Computed values

Calculations on Ca2Pt3Rh [R-3m] with PET-OMAD-S (machine-learned potential) yield a shear modulus (Hill average) of 68.76 GPa, a Young's modulus (Hill average) of 177.4 GPa, an elastic constant C11 of 245.7 GPa, an elastic constant C12 of 98.79 GPa, an elastic constant C13 of 83.21 GPa and an elastic constant C33 of 246.8 GPa. Calculations on Cd4Zn2SeS3Te2 [C2] with MACE-MPA-0 (machine-learned potential) yield a shear modulus (Hill average) of 16.11 GPa, a Young's modulus (Hill average) of 43.19 GPa, a highest zone-centre vibration of the computed cell of 257.3 cm⁻¹, an energy of mixing from Cd2ZnS2Te and Cd2ZnSe2Te in the Imm2 structure of 2.149 meV/atom, a Poisson's ratio (Hill average) of 0.341 and a longitudinal speed of sound in a polycrystal of 3.651 km/s. With PET-OMAD-S (machine-learned potential), we obtain for W2CoB2 [Immm] a shear modulus (Hill average) of 202.6 GPa, a Young's modulus (Hill average) of 502.2 GPa, a Poisson's ratio (Hill average) of 0.239, a longitudinal speed of sound in a polycrystal of 6.328 km/s, a transverse speed of sound in a polycrystal of 3.705 km/s and an elastic Debye temperature of 566.1 K. Calculations on Zr2Pt2GePb [R3m] with SevenNet-0 (machine-learned potential) yield a shear modulus (Hill average) of 20.65 GPa, a Young's modulus (Hill average) of 58.61 GPa, an elastic constant C11 of 147.4 GPa, an elastic constant C12 of 108.8 GPa, an elastic constant C13 of 106.0 GPa and an elastic constant C33 of 151.8 GPa. Calculations on Ba2IrPdO6 [Fm-3m] with PET-OMat-S (machine-learned potential) (remark: not the ground state) yield a shear modulus (Hill average) of 21.79 GPa, a Young's modulus (Hill average) of 61.61 GPa, an elastic constant C11 of 125.1 GPa, an elastic constant C12 of 115.9 GPa, an elastic constant C44 of 52.69 GPa and a Poisson's ratio (Hill average) of 0.414. With GGA-PBEsol, we obtain for Ba2SF2 [P-3m1] a shear modulus (Hill average) of 25.17 GPa, a Young's modulus (Hill average) of 65.30 GPa, an elastic constant C11 of 83.04 GPa, an elastic constant C12 of 35.57 GPa and an elastic constant C13 of 39.63 GPa. Calculations on InGa6As4Sb3 [Cm] with MACE-MPA-0 (machine-learned potential) yield a shear modulus (Hill average) of 25.21 GPa, a Young's modulus (Hill average) of 64.57 GPa, a Poisson's ratio (Hill average) of 0.281, a Vickers hardness (empirical estimate) of 3.807 GPa, a longitudinal speed of sound in a polycrystal of 3.968 km/s and a transverse speed of sound in a polycrystal of 2.192 km/s. Calculations on CdHgZn2Te4 [P-42m] with Stillinger-Weber (force field) yield a shear modulus (Hill average) of 18.29 GPa, a Young's modulus (Hill average) of 48.63 GPa, an elastic constant C11 of 67.94 GPa, an elastic constant C12 of 40.70 GPa, an elastic constant C13 of 36.32 GPa and an elastic constant C33 of 64.98 GPa. Calculations on AgGa2PSe2 [I-4m2] with GGA-PBEsol yield a shear modulus (Hill average) of 25.33 GPa, a Young's modulus (Hill average) of 67.47 GPa, an elastic constant C11 of 109.5 GPa, an elastic constant C12 of 31.64 GPa and an elastic constant C13 of 55.36 GPa. Calculations on SrLuCuS3 [Cmcm] with GGA-PBEsol yield a shear modulus (Hill average) of 24.22 GPa, a Young's modulus (Hill average) of 64.47 GPa, a Poisson's ratio (Hill average) of 0.331, a longitudinal speed of sound in a polycrystal of 4.083 km/s and a transverse speed of sound in a polycrystal of 2.052 km/s. Calculations on CsRb2Cl3 [P-3m1] with GGA-PBEsol yield a shear modulus (Hill average) of 7.77 GPa, a Young's modulus (Hill average) of 20.05 GPa, an elastic constant C11 of 25.62 GPa, an elastic constant C12 of 9.08 GPa and an elastic constant C13 of 12.94 GPa. Calculations on HfNb3PtIn [P1] with PET-MAD-S 1.6 (machine-learned potential) yield a shear modulus (Hill average) of 48.95 GPa, a Young's modulus (Hill average) of 132.6 GPa, a Poisson's ratio (Hill average) of 0.354, a longitudinal speed of sound in a polycrystal of 4.339 km/s, a transverse speed of sound in a polycrystal of 2.062 km/s and an elastic Debye temperature of 261.4 K. With PET-OMat-S (machine-learned potential), we obtain for CaZnVO4 [Imma] a shear modulus (Hill average) of 39.40 GPa, a Young's modulus (Hill average) of 100.7 GPa, a highest zone-centre vibration of the computed cell of 701.0 cm⁻¹, a Poisson's ratio (Hill average) of 0.278, a longitudinal speed of sound in a polycrystal of 5.604 km/s and a transverse speed of sound in a polycrystal of 3.108 km/s. With SevenNet-0 (machine-learned potential), we obtain for BeHgGeTe4 [I-4] a shear modulus (Hill average) of 9.69 GPa, a Young's modulus (Hill average) of 25.96 GPa, an elastic constant C11 of 36.56 GPa, an elastic constant C12 of 24.77 GPa, an elastic constant C13 of 21.76 GPa and an elastic constant C33 of 33.19 GPa. Calculations on Zr2V2CN3 [Pm] with PET-MAD-S 1.6 (machine-learned potential) yield a shear modulus (Hill average) of 137.1 GPa, a Young's modulus (Hill average) of 339.7 GPa, a Poisson's ratio (Hill average) of 0.239, a longitudinal speed of sound in a polycrystal of 7.763 km/s, a transverse speed of sound in a polycrystal of 4.548 km/s and an elastic Debye temperature of 683.6 K. Calculations on SnVAsO6 [P312] with PET-OMat-S (machine-learned potential) (remark: not the ground state) yield a shear modulus (Hill average) of 69.16 GPa, a Young's modulus (Hill average) of 182.4 GPa, an elastic constant C11 of 271.9 GPa, an elastic constant C12 of 174.6 GPa, an elastic constant C13 of 105.9 GPa and an elastic constant C33 of 223.2 GPa. Calculations on cesium tungstate (Cs2WO4) [I-42m] with GGA-PBEsol yield a shear modulus (Hill average) of 1.75 GPa, a Young's modulus (Hill average) of 5.06 GPa, an elastic constant C11 of 22.39 GPa, an elastic constant C12 of 15.37 GPa and an elastic constant C13 of 13.18 GPa. With GGA-PBEsol, we obtain for In4Ga2AsP3Sb2 [P1] a shear modulus (Hill average) of 30.16 GPa, a Young's modulus (Hill average) of 77.22 GPa, a highest zone-centre vibration of the computed cell of 342.0 cm⁻¹, an energy of mixing from In2GaAs2Sb and In2GaP2Sb in the Cm structure of -1.493 meV/atom, a Poisson's ratio (Hill average) of 0.280 and a Vickers hardness (empirical estimate) of 4.554 GPa. With GGA-PBEsol, we obtain for HfTiN2O [I4mm] a shear modulus (Hill average) of 43.20 GPa, a Young's modulus (Hill average) of 119.4 GPa, an elastic constant C11 of 207.5 GPa, an elastic constant C12 of 156.9 GPa and an elastic constant C13 of 129.3 GPa. Calculations on In3AlAs3Sb [Pmm2] with GGA-PBEsol yield a shear modulus (Hill average) of 26.36 GPa, a Young's modulus (Hill average) of 68.08 GPa, a Poisson's ratio (Hill average) of 0.291, a Vickers hardness (empirical estimate) of 3.980 GPa, a longitudinal speed of sound in a polycrystal of 4.126 km/s and a transverse speed of sound in a polycrystal of 2.238 km/s. With PET-OMAD-S (machine-learned potential), we obtain for Cd3BeSeTe3 [Pmm2] a shear modulus (Hill average) of 16.88 GPa, a Young's modulus (Hill average) of 45.16 GPa, a Poisson's ratio (Hill average) of 0.338, a longitudinal speed of sound in a polycrystal of 3.471 km/s, a transverse speed of sound in a polycrystal of 1.718 km/s and an elastic Debye temperature of 186.2 K. Calculations on GaAl4P5 [I-4] with PET-MAD-S 1.6 (machine-learned potential) yield a shear modulus (Hill average) of 47.89 GPa, a Young's modulus (Hill average) of 119.7 GPa, an elastic constant C11 of 133.5 GPa, an elastic constant C12 of 47.21 GPa, an elastic constant C13 of 58.46 GPa and an elastic constant C33 of 122.8 GPa. Calculations on Ti2TaAl3 [P-3m1] with PET-OMAD-S (machine-learned potential) yield a shear modulus (Hill average) of 59.20 GPa, a Young's modulus (Hill average) of 152.6 GPa, an elastic constant C11 of 207.8 GPa, an elastic constant C12 of 114.0 GPa, an elastic constant C13 of 33.50 GPa and an elastic constant C33 of 305.3 GPa. With MACE-MPA-0 (machine-learned potential), we obtain for K2SrOsO6 [Fm-3m] a shear modulus (Hill average) of 27.44 GPa, a Young's modulus (Hill average) of 73.24 GPa, an elastic constant C11 of 155.6 GPa, an elastic constant C12 of 32.66 GPa, an elastic constant C44 of 14.89 GPa and a Poisson's ratio (Hill average) of 0.334.